Simulation summary

compound; space group; case; theory; mean atomic volume [Å3/atom]
monoclinic TiSn3S4Se4; C2/m, no. 12; +2.4% uniaxial strain along [001]; r2SCAN; 25.0
hexagonal Nd3Mn8Sn4; P63mc, no. 186; -; PBE; 19.2